Calculated properties

Compound	Symmetry	System	Method	Result
MgCd2PClI2	Pm	on the lattice of MgCd2AsClI2	r²SCAN	min. optical phonon freq. at Γ (imag. as negative) 28.84 cm-1; average high-frequency dielectric constant 4.338; polarization-averaged long-wavelength refractive index 2.083
Nowotny–Juza ZnLiAs	-	-	AM05	min. optical phonon freq. at Γ (imag. as negative) 199.8 cm-1
Cd4Se3Te	Pmm2	-	r²SCAN	min. optical phonon freq. at Γ (imag. as negative) 34.59 cm-1; lattice thermal conductivity (κ$_{xx}$ + κ$_{yy}$ + κ$_{zz}$)/3 at room temperature 4.832 W/(m·K); average κ$_L$ at room temperature (isotopically pure) 4.894 W/(m·K)
Al$_3$P$_2$As	#115	-	PET-OMat-S+D3(BJ) (machine-learned potential)	min. optical phonon freq. at Γ (imag. as negative) 72.43 cm-1; lattice thermal conductivity (κ$_{xx}$ + κ$_{yy}$ + κ$_{zz}$)/3 at room temperature 39.74 W/(m·K); 300 K lattice thermal conductivity (LTC) transverse to the c axis 46.09 W/(m·K); κ$_L$,c(300 K) 27.04 W/(m·K); average κ$_L$ at room temperature (isotopically pure) 39.74 W/(m·K)
WO$_3$	#60	-	GGA-PBEsol	min. optical phonon freq. at Γ (imag. as negative) 26.49 cm-1
Al$_2$Hg$_2$ScBa	#164	-	SevenNet-l3i5 (machine-learned potential)	min. optical phonon freq. at Γ (imag. as negative) 52.58 cm-1
Sc$_2$S$_2$Se	#166	-	PET-OMat-S+D3(BJ) (machine-learned potential)	min. optical phonon freq. at Γ (imag. as negative) 86.83 cm-1
Cu$_2$GeCl$_6$	#148	using the Cu$_2$SnCl$_6$ cell parameters	PET-OMat-S+D3(BJ) (machine-learned potential)	min. optical phonon freq. at Γ (imag. as negative) 58.91 cm-1
Li$_2$NaRbTe$_2$	#99	-	PET-OMat-S (machine-learned potential)	min. optical phonon freq. at Γ (imag. as negative) 56.07 cm-1; lattice thermal conductivity (κ$_{xx}$ + κ$_{yy}$ + κ$_{zz}$)/3 at room temperature 1.032 W/(m·K); 300 K lattice thermal conductivity (LTC) transverse to the c axis 1.254 W/(m·K); κ$_L$,c(300 K) 0.589 W/(m·K); average κ$_L$ at room temperature (isotopically pure) 1.040 W/(m·K)
LaCaAsS	#160	-	r²SCAN	min. optical phonon freq. at Γ (imag. as negative) 115.7 cm-1; average high-frequency dielectric constant 7.940; polarization-averaged long-wavelength refractive index 2.818
Al$_2$InBP$_4$	#160	-	r²SCAN	min. optical phonon freq. at Γ (imag. as negative) 60.42 cm-1
ordered GaP$_{0.2}$As$_{0.8}$	#119	-1.6% (001) biaxial strain	HSE	min. optical phonon freq. at Γ (imag. as negative) 64.39 cm-1
NbLaBa$_2$O$_6$	#12	[010] axis strained by +2%, remaining dimensions unchanged	GGA-PBEsol	min. optical phonon freq. at Γ (imag. as negative) 50.79 cm-1; average high-frequency dielectric constant 4.921; polarization-averaged long-wavelength refractive index 2.218
Zn$_4$Hg$_2$SeTe$_5$	#156	-	r²SCAN	min. optical phonon freq. at Γ (imag. as negative) 16.04 cm-1
SbNS$_2$F$_6$	#12	under an applied pressure of 3 GPa	HSE06+D3(BJ)	min. optical phonon freq. at Γ (imag. as negative) 69.46 cm-1
CaCu5-type Pt$_5$Sr	-	-	CHGNet 0.3.0 (machine-learned potential)	min. optical phonon freq. at Γ (imag. as negative) 34.31 cm-1
Al$_5$BN$_6$	#157	+1% axial strain in the [0001] direction	GGA-PBEsol	min. optical phonon freq. at Γ (imag. as negative) 249.9 cm-1; lattice thermal conductivity (κ$_{xx}$ + κ$_{yy}$ + κ$_{zz}$)/3 at room temperature 116.8 W/(m·K); 300 K lattice thermal conductivity (LTC) transverse to the c axis 114.0 W/(m·K); κ$_L$,c(300 K) 122.5 W/(m·K); average κ$_L$ at room temperature (isotopically pure) 117.4 W/(m·K)
KBrCl$_2$	#166	using the RbBrCl$_2$ cell parameters	r²SCAN	min. optical phonon freq. at Γ (imag. as negative) 36.62 cm-1; average high-frequency dielectric constant 3.055; polarization-averaged long-wavelength refractive index 1.748; refractive index difference n$_e$ − n$_o$ 0.587
PbLi$_2$SSe$_2$	#36	-	PET-OMAD-S (machine-learned potential)	min. optical phonon freq. at Γ (imag. as negative) 37.25 cm-1
Zn$_3$LaSi	#99	-	MACE-MPA-0 (machine-learned potential)	min. optical phonon freq. at Γ (imag. as negative) 57.07 cm-1
Zn$_2$Mg$_2$S$_3$Te	#38	-	r²SCAN+D3(BJ)	min. optical phonon freq. at Γ (imag. as negative) 51.78 cm-1; average high-frequency dielectric constant 5.064; polarization-averaged long-wavelength refractive index 2.250
InGaAl2N4	I-4	+1.5% biaxial strain in the (001) plane	CHGNet 0.3.0 (machine-learned potential)	min. optical phonon freq. at Γ (imag. as negative) 157.1 cm-1
RhPtMo$_2$	#65	-	GGA-PBEsol	min. optical phonon freq. at Γ (imag. as negative) 99.46 cm-1
InNaO$_2$	#122	-	LDA	min. optical phonon freq. at Γ (imag. as negative) 152.2 cm-1